{"compound": "zinc beryllium telluride (ZnBeTe2)", "space_group": "P-4m2", "method": "r²SCAN+rVV10", "mass that the first step gives off as Te [%]": 38.7}